SevenNet-0 (machine-learned potential) run on PtCuO2 (space group R-3m) finished: bulk elastic modulus = 153 GPa
r²SCAN run on TiNi6Pb (space group P4/mmm) finished: cell volume per atom = 12.4 Å³ per atom
HLE17 run on GeS2 (germanium disulfide) (space group #122), +3% uniaxial strain along [001] finished: calculated energy gap = 3.00 eV; vs expt.: unstrained GeS2 (phase not stated): band gap 3.4 eV
HSE06 run on Fe5Ni4Si3 (space group #44), Imm2 order with 67% unlike pairs (remark: doubtful: it includes the strain energy of another functional's geometry) finished: heat of formation = -0.33 eV atom⁻¹
LDA run on Sc2SeTe2 (space group R-3m), +1.6% biaxial strain in the (0001) plane finished: cell volume per atom = 25.9 Å³ per atom
LDA run on CoAg2CuIn2 (space group P3m1) finished: magnetic moment per atom = 0.17 Bohr magnetons per atom
PBEsol run on YSO (space group #8) (remark: doubtful) finished: harmonic mean of the directional hole effective masses = 1.236 m₀
HSEsol run on RbLiH2Br2Cl2 (space group #5), +2.4% uniaxial strain along [010], other dimensions held finished: calculated lowest direct bandgap = 5.569 eV
HSE06 run on ZrGa12 (space group #225) finished: cell volume per atom = 22.4 Å³ per atom
SCAN run on InGaSb2 (space group P4/mmm) (remark: doubtful: it includes the strain energy of another functional's geometry) finished: heat of formation = 0.04 eV atom⁻¹
r²SCAN run on SnTe2 (tin ditelluride) (space group #227) finished: density of states within about 0.4 eV of the Fermi energy = 0.572 states/eV per atom
PBEsol run on Ni3N2 (space group #167) (remark: doubtful: the cell is unstable against strain in DFT) finished: elastic tensor component C11 = 242.7 GPa, elastic tensor component C12 = 341.1 GPa, elastic tensor component C13 = 196.1 GPa, elastic tensor component C33 = 222.3 GPa, elastic tensor component C44 = -6.08 GPa
MACE-MPA-0 (machine-learned potential) run on NiAgPt (space group #74), at 4.5 GPa finished: cell volume per atom = 14.6 Å³ per atom
HSE06 run on TiMnSe8 (space group #89) finished: calculated energy gap = 0.00 eV
HISS run on MnCo2Al4 (space group #166) finished: density of states within about 0.2 eV of the Fermi energy = 0.254 states/eV per atom, spin polarization P close to the Fermi level = -35.23 %, largest atomic spin magnetic moment = 3.834 μ_B
LDA run on MgAl2GeO6 (space group #164) (remark: doubtful: it includes the strain energy of another functional's geometry) finished: heat of formation = -2.76 eV atom⁻¹
PBEsol run on Y4CoCuS2 (space group Amm2), -3% biaxial strain in the (001) plane finished: cell volume per atom = 19.5 Å³ per atom
TASK run on Al2B4PAs5 (space group Cm) finished: calculated lowest direct bandgap = 1.195 eV
SCAN+rVV10 run on BaLi4As2 (space group #166), on the lattice of BaLi4Sb2 finished: calculated lowest direct bandgap = 1.385 eV
r²SCAN+D3(BJ) run on W4Se5O3 (space group #8) finished: harmonic mean of the directional hole effective masses = 0.751 m₀
r²SCANh run on LiTaSe3 (space group #62) finished: calculated energy gap = 0.61 eV
r²SCAN run on Ca2BiInS5 (space group Cmc21), at 2 GPa finished: harmonic mean of the directional hole effective masses = 0.619 m₀
r²SCAN run on In4GaSb5 (space group #82) finished: bulk elastic modulus = 45 GPa
PET-OMat-S (machine-learned potential) run on FeCo5Ge3 (space group #193) (remark: without LO-TO splitting) finished: maximum zone-center phonon frequency (no LO-TO splitting) = 314 1/cm
HSE06 run on Co2IrPd (space group #11) finished: density of states within about 0.2 eV of the Fermi energy = 0.377 states/eV per atom, spin polarization P close to the Fermi level = -29.90 %, largest atomic spin magnetic moment = 2.261 μ_B
BEEF-vdW run on Rb2K2HgP2 (space group #166) finished: bulk elastic modulus = 15 GPa
PET-MAD-S 1.6 (machine-learned potential) run on TaNb7 (space group #139) finished: heat of formation = 0.00 eV atom⁻¹
HSE06 run on CoAg2Cu2 (space group I4/mmm), -1% biaxial strain in the (001) plane finished: magnetic moment per atom = 0.35 Bohr magnetons per atom
PET-MAD-S 1.6 (machine-learned potential) run on InGaAl3P5 (space group #160), +1.2% biaxial strain in the (0001) plane finished: elastic strain energy = 3.225 meV atom⁻¹, average in-plane normal stress (+ tensile, − compressive) = 1.963 GPa
PET-OMAD-S (machine-learned potential) run on Ta8Mg (space group #139) finished: min. optical phonon freq. at Γ (imag. as negative) = 47.95 1/cm
QSGW run on SiCl4 (space group I-43m) finished: calculated energy gap = 10.03 eV
r²SCAN run on Mn2Pt5Co (space group P3m1) finished: D_calc = 16.08 g cm⁻³, nearest-neighbor distance averaged over all atoms = 2.643 angstrom, cell length a = 2.771 angstrom, c-axis lattice parameter = 17.76 angstrom, ⟨d⟩ from the Pt site to its 12 NNs = 2.790 angstrom